First-principles data

According to HSE06-D3(BJ) on r²SCAN+rVV10 geometries, a bilayer of boron phosphide on WSSe (S-W-Se from the bottom) in AbA Cb stacking (stacking notation starts at the bottom, capitals mark anions, common in-plane lattice imposed on the layers) (remark: not checked against measurements; sensitive to the layer spacing, which this method didn't relax) has a ΔE relative to AbA Ba stacking of -31.83 meV per unit cell.
According to LAK on r²SCAN geometries, a Zn atom (bonded to 5 O at 1.99 to 2.08 Å) in amorphous indium gallium zinc oxide with an atomic ratio of In:Ga:Zn = 1:4:1 (quenched structure 5, no defects) (remark: such values missed their lab check; a learned potential made the glass) has a ⁶⁷Zn quadrupole coupling C_Q (eQV_zz/h) of 19.2 MHz.
At the rev-vdW-DF2 level, the band of the bend of CH bonded to two C and Rh (the 2nd highest in wavenumber of 6 such; one mode per cell) at the reacting site after the step RuCp2 → Ru(C5H5)* + C5H5* on bare Rh(111) surface (simulation cell of 1.0 nm²) (remark: not checked against measurements; the product may have lower forms) shows an out-of-plane IR intensity per cell of 0.0 km/mol.
According to HSE06, the Lu–Sn complex (Lu<sub>Hf</sub>–Sn<sub>Hf</sub>) in monoclinic hafnium oxide (P2<sub>1</sub>/c, no. 14) (defect charge 0, electron spin 1/2, point symmetry ~C1) has a total net spin on hafnium atoms of -0.02 electrons, a total net spin on lutetium atoms of 0.01 electrons, a total net spin on oxygen atoms of 1.02 electrons and a total net spin on tin atoms of -0.01 electrons.